With PBEsol on r2SCAN geometries, we obtain for indium hopping between interstitial positions in Pd2Si in P-62m (remark: not checked against measurements) a migration barrier E_m (∥ [001]) of 2.90 eV and a transition-state solution energy of In, highest saddle, vs. elemental bulk In of 3.56 eV.

With optB88-vdW//rev-vdW-DF2, we obtain for the reaction Rh(acac)(cod)* → Rh(acac)* + cod* on Rh(211) precovered with 7.9 O per nm² (1.78 nm² cell, acac: acetylacetonate, cod: 1,5-cyclooctadiene) (remark: the same calculation in rev-vdW-DF2 missed its lab check on clean surfaces' barriers; the surface itself rearranges; any barrier to entering the layer is left out; DFT didn't follow the whole path) an E_a,app (from the gas-phase reactant) of -0.72 eV.

Calculations on the gas-phase silylation Zn(C2H5)2 + Si2Cl6 → Zn(SiCl3)(C2H5) + SiCl3CH2CH3 with ωB97X-D3(BJ) yield a Zn–C interatomic distance for the bond that reacts in the first reactant of 1.96 angstrom, a Mayer bond order in reactant 1 of the Zn–C bond involved in the reaction of 0.97, a Hirshfeld atomic charge on zinc in reactant 1 of 0.48 e, a Si–Si distance of the second reactant's reacting bond of 2.31 angstrom, a second-reactant Si–Si Mayer bond order for the bond that reacts of 0.90 and a second reactant's Hirshfeld charge on the reaction-site silicon atom of 0.24 e.

Calculations on the transition state of the gas-phase protolysis MgCp2 + HCOOH → Mg(HCOO)Cp + CpH (singlet-state reaction) with ωB97X-D3(BJ) yield an imaginary frequency magnitude of 1207 cm⁻¹ and a sum of Hirshfeld atomic charges Σq over the fragment from reactant 1 of 0.11 e.